Simulation summary

## decomposition of (CH3)2NNH2* to CH3N(CH2)NH2* + H* over Ru(0001) in the presence of coadsorbed cyclopentadienyl (Cp) at 1.9 nm⁻², 1.59 nm² cell
harmonic transition-state theory on r2SCAN+rVV10//rev-vdW-DF2 results
remark: the same calculation in rev-vdW-DF2 missed its lab check on clean surfaces' barriers; any barrier to entering the layer is left out; may be too fast, as any rise to the separated fragments isn't counted
log10 of the reactive sticking coefficient at 300 °C, neglecting site blocking by the layer: 0.0

## the reaction MoH2(EtCp)2* → MoH(EtCp)2* + H* on Mo(110) precovered with 1.7 (EtCp) per nm², 1.75 nm² cell
harmonic transition-state theory on r2SCAN+rVV10//rev-vdW-DF2 results
remark: the same calculation in rev-vdW-DF2 missed its lab check on clean surfaces' barriers; may be too fast, as any rise to the separated fragments isn't counted
log10 of the reactive sticking coefficient at 300 °C, neglecting site blocking by the layer: 0.0

## the reaction (CH3)3CNH2* → CH3C(CH2)(CH3)NH2* + H* on Ir(111) precovered with 1.9 (MeCp) per nm², 1.61 nm² cell
harmonic transition-state theory on r2SCAN+rVV10//rev-vdW-DF2 results
remark: the same calculation in rev-vdW-DF2 missed its lab check on clean surfaces' barriers; any barrier to entering the layer is left out; may be too fast, as any rise to the separated fragments isn't counted
log10 of the reactive sticking coefficient at 300 °C, neglecting site blocking by the layer: 0.0

## reaction Rh(MeCp)(chd)* → Rh(cyclo[C(CH2)CHCHCHCH])(chd)* + H* on Rh(211) precovered with 7.9 O per nm², 1.78 nm² cell, chd: 1,3-cyclohexadiene
harmonic transition-state theory on rev-vdW-DF2 results
remark: this method missed its lab check on clean surfaces' barriers; the layer rearranges into a higher form than its reference, and a lower one may exist; may be too fast, as any rise to the separated fragments isn't counted
log10 of the reactive sticking coefficient at 300 °C, neglecting site blocking by the layer: -0.4

## the reaction SiH3N(CH3)2* → SiH2N(CH3)2* + H* on Si-terminated C54-TiSi2(111) precovered with 4.4 CH3CH(CH3)O per nm², 1.36 nm² cell
harmonic transition-state theory on r2SCAN+rVV10//rev-vdW-DF2 results
remark: the same calculation in rev-vdW-DF2 missed its lab check on clean surfaces' barriers; the layer has a lower arrangement that the search missed; the surface itself rearranges; counts from the reactant's rearranged layer; the top may be too high, as its layer is in a higher form than the reactant's; the search may have missed a lower arrangement of the layer; may be too fast, as any rise to the separated fragments isn't counted
log10 of the reactive sticking coefficient at 300 °C, neglecting site blocking by the layer: -17.1